Calculated properties

- ordered Hf0.5Zr0.5O2 in Pc, monoclinic, O-site vacancy neighboring an interstitial H atom, 1Hf+2Zr-coordinated O site (mean 2.11 Å), net spin polarization 0 μB in the -1 charge state and 1 μB in the -2 charge state, -1 state taken in its metastable configuration: HISS ΔQ (-1/-2) 3.21 amu^½ Å, maximum atomic displacement between charge states -1 and -2 0.25 Å
- excess oxygen atom in a-TiB2, ensemble average over cells: r2SCAN on a learned potential's geometries (remark: a learned potential made the glass; too high, as those sites weren't relaxed in DFT) median of E_site − E_min over the other sites 3.25 eV
- (110) surface of ZnF2 with one extra ZnF2 unit, reaction Zn(HCOO)* + F* → ZnF(HCOO)(g) at the added Zn atom (originally bonded to 5 F), 1.65 nm² surface cell: ωB97M-V//r2SCAN+rVV10 (remark: not checked against measurements) E_des of the etch product 2.83 eV
- SiH2I2 adsorbed on Ru/Si-terminated CsCl-type RuSi(110) precovered with 3.1 PF3 per nm², surface cell area 0.97 nm²: rev-vdW-DF2 (remark: it may split as it lands) nearest surface Ru distance from adsorbate Si 2.40 Å, nearest surface Ru distance from adsorbate H 1.65 Å, nearest surface Ru distance from adsorbate I 2.77 Å, longest iodine-silicon bond length in the adsorbate 2.61 Å, longest silicon-hydrogen bond length in the adsorbate 1.90 Å
- adsorbed Au monomer on compressively strained Ir(111) (1.5%, biaxial): r2SCAN+rVV10 (remark: this method missed its lab check on metal adatoms) adsorption energy relative to the free atom (negative = bound) -3.398 eV
- the aqueous equilibrium [Fe(NO3)(H2O)5]⁺ + NO3⁻ ⇌ [Fe(NO3)2(H2O)3] + 2 H2O, ligand, in any protonation state: nitrate: PBE0-D3(BJ)/SMD//B3LYP-D4 with 12 explicit outer waters (remark: the same calculation in ωB97M-V/SMD missed its lab check; the method's mean absolute error on like measurements is 3.3 log units) base-10 logarithm of the binding constant K at 25 °C 3.5
- hexagonal La2O3 in P-3m1, Pt on La's site, with the pure elements as reservoirs: rev-vdW-DF2 with HSE06 band edges (remark: not checked against measurements) defect formation energy with EF halfway between the VBM and CBM 7.74 eV, preferred defect charge q with the electron chemical potential at mid-gap -1 e
- Rh monomer on monolayer MoTe2: rev-vdW-DF2 (remark: the same calculation in r2SCAN+rVV10 missed its lab check on metal adatoms) adsorption energy relative to the free atom (negative = bound) -3.372 eV
- MoOBr adsorbed on O-precovered (8.9 nm⁻²) Si-terminated Mo3Si(110), surface cell area 1.35 nm²: optB88-vdW//rev-vdW-DF2 (remark: the same calculation in rev-vdW-DF2 missed its lab check on clean surfaces; the surface itself rearranges; the layer has a lower arrangement that the search missed) chemisorption or physisorption energy (negative if bound) -4.90 eV
- amorphous 1:3:6 indium-gallium-zinc oxide, O atom (neighbours Zn at 1.95 Å (which has 4 O), Zn at 1.97 Å (4 O), In at 2.14 Å (5 O), In at 2.28 Å (4 O); 3.15 Å from the defect) at an O vacancy (charge 0; the missing O was bonded to 3 In and 1 Zn; nearest metals In at 2.0 Å, Zn at 2.4 Å, In at 2.5 Å, In at 2.5 Å and In at 3.0 Å): DFT (r2SCAN) (remark: such values missed their lab check; a learned potential made the glass; it may ionize in a larger cell) ¹⁷O NMR quadrupolar coupling parameter C_Q 2.22 MHz, electric-field-gradient (EFG) asymmetry η 0.50
- bare InP(110), surface In atom (bonded to 3 P, and to O of the adsorbate; 0.4 Å below the adsorbate-free surface's top heavy atom) beside intact adsorbed RuO4, coverage 0.68 per nm²: r2SCAN on r2SCAN+rVV10 geometries (remark: partly dissociated, with a bond stretched by over 18%; at best metastable, as a reacted form is lower) net Bader charge of the indium atom in the ground state 1.08 e, Bader charge on core-ionised In, counting the hole's positive charge 1.27 e
- AlN, layered hexagonal, buckling suppressed by constraint, Si dopant on 6.25% and compensating V_cation on 2.08% of cation sites, Al44Si3N48 SQS supercell, one configuration, coherent with wurtzite (0001) at +1% biaxial strain: r2SCAN+rVV10 (remark: not checked against measurements) total energy difference with respect to the wurtzite-phase film 337.2 meV per formula unit
- amorphous In-Ga oxide (In:Ga = 2:1), O atom (neighbours Ga at 1.93 Å (which has 5 O), In at 2.13 Å (5 O), In at 2.14 Å (5 O); 2.8 Å from the defect) at an O vacancy (charge 0; the missing O was bonded to 2 In and 1 Ga; nearest metals Ga at 1.7 Å, In at 1.9 Å, In at 2.4 Å, In at 3.0 Å and Ga at 3.1 Å), 1 eV broadening, energy scale calibrated to ZnO's measured peak: LAK with a full core hole on r2SCAN geometries (remark: such values missed their lab check; a learned potential made the glass) O K-edge XANES onset energy at σ = 0.25 Mb 531.01 eV, centre of gravity of the oxygen K-edge X-ray absorption spectrum over 528–548 eV 538.64 eV, O K-edge XAS peak position (1st of 4 peaks) 533.8 eV, O K-edge absorption peak energy (2nd of 4 peaks) 537.5 eV, O K-edge XANES peak position (peak 3 of 4) 540.9 eV, O K-edge XANES peak energy (peak 4 of 4) 546.9 eV
- AlSc in Pm-3m, cubic, Mo-on-Al substitution: DFT (r2SCAN) (remark: not checked against measurements) heat of solution of molybdenum (references: bulk Mo and bulk Al) 0.04 eV
- the reactant complex of the gas-phase abstraction Ru(cymene)(tmm) + F → Ru(cyclo[C(CH(CH3)2)CHCHC(CH2)CHCH])(tmm) + HF, doublet; cymene: p-cymene, tmm: trimethylenemethane: PBE0-D3(BJ)//ωB97X-D3(BJ) (remark: not checked against measurements) 298 K enthalpy referenced to the isolated reactants -207.6 kJ mol⁻¹
- unsupported (-111) nanosheet comprising 6 cationic layers of m-HfO2 (P21/c), with 2 H2O taken up on each face, doped with 1 Si for Hf per 44 Å² cell, dopants in the second cation layer: PBEsol on r2SCAN+rVV10 geometries (remark: the same calculation in r2SCAN+rVV10 missed its lab check) E_seg (vs. middle of the slab, negative = favorable) -0.106 eV per Si